First-principles data

a c-BN(110)/rhombohedral AgScO2(0001) stack was studied in r²SCAN+rVV10 with HSE06 band edges, where its VBO (BN relative to AgScO2) equals -2.53 eV and its CBO (BN relative to AgScO2) equals -0.264 eV.